First-principles data

Within rev-vdW-DF2, a single C adatom on monolayer WS$_2$ (remark: the same calculation in r2SCAN+rVV10 missed its lab check on barriers; assumes that the spin changes freely along the path) is found to have a hopping diffusion barrier in the easiest direction of 0.486 eV.
Within HSE06//r2SCAN+rVV10, a single Al adatom on monolayer h-BN under 1.5% of biaxial tension (remark: the same calculation in r2SCAN+rVV10 missed its lab check on barriers) is found to have a hopping diffusion barrier in the easiest direction of 0.015 eV.
an individual silver atom adsorbed on the (100) surface of copper under an equibiaxial compressive strain of 1.5% was studied in PBEsol (remark: not checked against measurements), where its hopping diffusion barrier in the easiest direction equals 0.425 eV.
Within r2SCAN+rVV10, a single Na adatom on 4H-SiC(0001), with one H on each top Si atom (remark: this method missed its lab check on barriers; may depend on the cell and k-mesh) is found to have a hopping diffusion barrier in the easiest direction of 0.039 eV.
Within PBEsol, an individual silver atom adsorbed on the (111) surface of iridium under an equibiaxial compressive strain of 1.5% (remark: not checked against measurements) is found to have a hopping diffusion barrier in the easiest direction of 0.108 eV.
Within PBEsol, an isolated Au atom adsorbed on the basal plane of single-layer 1T-PtSe$_2$ (remark: the same calculation in r2SCAN+rVV10 missed its lab check on barriers) is found to have a hopping diffusion barrier in the easiest direction of 0.176 eV.
Within r2SCAN+rVV10, an isolated Co atom adsorbed on 1L-WSe$_2$ at +3% biaxial strain (remark: this method missed its lab check on barriers; the adatom is metastable, as it's lower once it enters or rearranges the surface; assumes that the spin changes freely along the path) is found to have a hopping diffusion barrier in the easiest direction of 0.727 eV.
Within PBEsol, a single Co atom adsorbed on a pseudomorphic Ru bilayer on Pt(111) (remark: not checked against measurements; the added element's arrangement is assumed) is found to have a hopping diffusion barrier in the easiest direction of 0.379 eV.
Within RPBE, a lone Bi ad-atom on Ru(0001) (remark: the same calculation in r2SCAN+rVV10 missed its lab check on barriers) is found to have a hopping diffusion barrier in the easiest direction of 0.096 eV.
Within PBEsol, a single W adatom on Rh(111) under 3% of biaxial compression (remark: not checked against measurements) is found to have a hopping diffusion barrier in the easiest direction of 0.369 eV.
Within r2SCAN+rVV10, a single Fe adatom on bare AlN(10-10) (remark: this method missed its lab check on barriers; a lower route may have been missed) is found to have a hopping diffusion barrier in the easiest direction of 0.333 eV.
a single Ag adatom on bare Si(100), with buckled dimers (p(2×2)) was studied in PBEsol (remark: the same calculation in r2SCAN+rVV10 missed its lab check on barriers; the search for paths was incomplete), where its hopping diffusion barrier in the easiest direction equals 0.419 eV and its hopping diffusion barrier in the second easiest direction equals 0.586 eV.
a lone Pt ad-atom on Os(0001) was studied in PBEsol (remark: the same calculation in r2SCAN+rVV10 missed its lab check on barriers), where its hopping diffusion barrier in the easiest direction equals 0.358 eV.
an In adatom on bare MgO(100) was studied in PBEsol (remark: the same calculation in r2SCAN+rVV10 missed its lab check on barriers), where its hopping diffusion barrier in the easiest direction equals 0.019 eV.
Within PBEsol, a single Al adatom on the Al_0.75Cr_0.25 surface alloy on Al(111) (alloyed in the top layer only) (remark: not checked against measurements; the added element's arrangement is assumed) is found to have a hopping diffusion barrier in the easiest direction of 0.288 eV and a barrier for exchange with a surface atom of 0.226 eV.
Within r2SCAN+rVV10, a single Zr adatom on bare ZrN(100) (remark: this method missed its lab check on barriers; the program warned about an electronic state) is found to have a hopping diffusion barrier in the easiest direction of 1.016 eV.